Computed values

| Crystal | Symmetry | System | Functional | Calculated band gap [eV] | measured |
|---|---|---|---|---|---|
| tetragonal yttrium niobium oxide (YNbO4) | P-4m2, #115 | 6 GPa | GW (G0W0 from PBE) | 2.93 | YNbO4 (C2/c) at ambient pressure: optical gap 4.4 eV (luminescence excitation spectrum) |
| trigonal ordered AlSe0.75S0.25 | P3m1, #156 | - | GW (G0W0 from PBE) | 2.03 | - |
| orthorhombic ordered Sn0.5Ge0.5Se | Pmc21, #26 | - | GW (G0W0 from PBE) | 0.85 | - |
| orthorhombic palladium nickel germanide (PdNiGe2) | Pmn21, #31 | +2.4% [010] uniaxial strain, lateral dimensions fixed | PBEsol | 0.00 | - |